According to HSE06, Sc4O in #221 (remark: doubtful) has an average DOS within approximately ±0.2 eV of the Fermi level of 1.325 states/eV per atom.
According to HSE06, ordered Mg0.4Cd0.6S0.2Te0.8 in #160 has a V/N of 32.4 Å^3/atom.